Calculated properties

At the LDA (VWN) level, Ni3AlZn2Ga [C2/m] shows a near-Fermi-level density of states (DOS, window half-width ≈ 0.4 eV) of 0.479 states/eV per atom.
At the HSE06 level, a neutral copper-on-silicon antisite in Sc₃Cu₄Si₂ [P6̄2m] (supercell of 27 atoms) shows a near-Fermi-level density of states (DOS, window half-width ≈ 0.4 eV) of 0.450 states/eV per atom.
According to HSE06, a neutral aluminum-site vacancy (5-fold site) in La₂AuZn₄Al₃ [P4̄m2] (supercell of 30 atoms) has a near-Fermi-level density of states (DOS, window half-width ≈ 0.4 eV) of 0.426 states/eV per atom.
At the PBEsol level, a neutral C interstitial in SrAl [Cmcm] (32-atom cell) shows a near-Fermi-level density of states (DOS, window half-width ≈ 0.4 eV) of 0.680 states/eV per atom.
According to HSE06, a neutral iridium-site vacancy (next to 2 Mg and 10 Zn) in Mg₂Ir₃Zn₆ [C2/m] (supercell of 33 atoms) has a near-Fermi-level density of states (DOS, window half-width ≈ 0.4 eV) of 0.304 states/eV per atom.
At the HSE06 level, Hg substituting for Ag (14-fold site) in Mg4Au2Ag3 [P-3m1] (1 in 12) (remark: doubtful) shows a near-Fermi-level density of states (DOS, window half-width ≈ 0.4 eV) of 0.230 states/eV per atom.
According to PBEsol, a neutral gallium-site vacancy in PtAuGa₂ [P3̄m1] (supercell of 36 atoms) has a near-Fermi-level density of states (DOS, window half-width ≈ 0.4 eV) of 0.337 states/eV per atom.
At the PBEsol level, an aluminum dopant on an indium site in Ti₅In₃ [P6₃/mcm] (1 out of 12) shows a near-Fermi-level density of states (DOS, window half-width ≈ 0.4 eV) of 1.196 states/eV per atom.
At the vdW-DF-cx level, LaPt₃Sn [P2] shows a near-Fermi-level density of states (DOS, window half-width ≈ 0.4 eV) of 0.413 states/eV per atom.
At the PBEsol level, a gadolinium dopant on a strontium site in infinite-layer SrCuO₂ (1 out of 8) shows a near-Fermi-level density of states (DOS, window half-width ≈ 0.4 eV) of 0.160 states/eV per atom, a spin polarization around the Fermi energy of 0.48 %, a total magnetic moment per cell of 6.997 Bohr magnetons and a largest single-site spin moment (m_max) of 6.877 Bohr magnetons.
According to r2SCAN+SOC, a neutral Pt-on-Ir antisite (site 3 of 3) in Mo2Ir5Pt [Amm2] (32-atom cell) has a near-Fermi-level density of states (DOS, window half-width ≈ 0.4 eV) of 0.753 states/eV per atom.
According to HSE06, a neutral Pd-on-Sc antisite (8-fold site) in Sc4PdGa3 [P4/mmm] (32-atom cell) has a near-Fermi-level density of states (DOS, window half-width ≈ 0.4 eV) of 0.424 states/eV per atom.